Computed values

crystal  space group  case  functional  remark  result
Ca2K2Si2O7  P6_3/mcm  -  r2SCAN  -  volume per atom 15.1 Å³ per atom
Cd2OSe  I-42d  copper interstitial defect  the study of a defect (r2SCAN, against HSE06's band edges)  -  ΔHf of the defect at EF = E_VBM + Eg/2 in its most favorable growth limit 0.21 eV; interstitial formation energy at mid-gap (elemental reference) 0.21 eV
(21-31) CdPtMg surface  P6_3/mmc  -  r2SCAN  -  γ_surf 1.09 J/m²
Lu3Ga5O12 garnet  -  -  HSE06  -  volume per atom 11.3 Å³ per atom
(010) Al2FeVHf2 surface  Cmcm  -  r2SCAN  -  γ_surf 2.08 J/m²
Zr7YBa16O32  P4/mmm  -  r2SCAN0  -  theoretical electronic band gap 1.80 eV
V6SiC3  P21/m  (20-1) surface  r2SCAN  -  γ_surf 2.32 J/m²
Al2TeSe4  I4/m  -  r2SCAN+rVV10  -  density 4.55 g/cc; energy above the convex hull of competing phases -3 meV per atom; atomisation energy per atom 3.68 eV/atom
Pt3Si  C2/m  helium interstitial defect  r2SCAN  with the framework broken  single-atom helium binding energy in the host -3.70 eV
ScYN2  R-3m  silicon incorporated on the scandium sublattice  a hydrogen-like model (on r2SCAN's band mass)  a hydrogen-like estimate  HSE06-calculated depth ΔE of the deepest defect level from the closer of Ec and Ev 0.00 eV; HSE06 depth of the Si donor level below the CBM 0.00 eV
(110) chalcopyrite magnesium silicon phosphide surface  -  -  the study of adsorption in HSE06 (starting from r2SCAN+rVV10's structures)  -  E_ads of CO (HSE06) -0.45 eV
Pd4C  Pm-3m  -  r2SCAN  -  magnetic moment 0.00 μ_B/atom
Al31InBa16O64  P1  -  r2SCAN  -  magnetic moment 0.00 μ_B/atom
BiZr2Sc  Cmcm  -  r2SCAN+rVV10  -  magnetic moment 0.00 μ_B/atom
PbCa2N2  P4_2/mbc  -  r2SCAN  -  shear modulus G 49 GPa; Young modulus 120 GPa
(01-1) Mo7Ca8Ba8TeF56 surface  P1  -  r2SCAN+U  -  γ_surf 0.50 J/m²